Simulation summary

Compound; Space group; Case; Theory; Mean atomic volume [Å^3/atom]
FeB-type titanium monosilicide; -; ε_biax = -0.5% in the (001) plane; DFT-PBEsol; 14.4
Ca2MgPd2; Immm; +2.4% biaxial strain in the (001) plane; DFT-PBEsol; 22.6
BiRh2Mn2Sb; P-4m2, tetragonal; -; DFT-HSE06; 19.9
silicon monoarsenide (SiAs); I4mm, tetragonal; -; DFT-PBEsol; 18.1
Sn3As4; P-43m, cubic; -; DFT-r2SCAN; 28.1
Si5C; P3m1, trigonal; -; SCAN+rVV10; 16.6
Co2YSiSb; I4mm, tetragonal; -; DFT-r2SCAN; 16.8
CaLi4N2; I4_1/amd, tetragonal; -; PET-OMAD-S (machine-learned potential); 12.6
SrCu2SiTe4; I222; -; optB88-vdW; 29.8
AgSn; Cmcm; -; MS-PBEl; 21.8
Al4AgCa; F-43m, cubic; -; AM05; 19.3
hafnium(IV) selenide (HfSe2); R-3m, rhombohedral; -; rev-vdW-DF2; 25.6